Simulation summary

[ωB97X-D3(BJ)] homogeneous gas-phase step Sb(N(CH3)2)3 + Cl ⟶ HCl + Sb(CH3NCH2)(N(CH3)2)2: Hirshfeld charge on the Sb in the first product = 0.47 e, Cl-H distance (new bond in the second product) = 1.28 Å, Cl-H Mayer bond order (new bond in the second product) = 0.99, Hirshfeld charge on the Cl in the second product = -0.13 e